Calculated properties

Compound & Space group & Functional & Y-site bond length averaged over the 9 nearest neighbours [angstrom] \\
\hline
YI3O9 & P21/c & PBEsol & 2.447 \\